First-principles data

[DFT-HSE06] Na2BaSiSe4 (I-42m): ΔHf = -1.32 eV/atom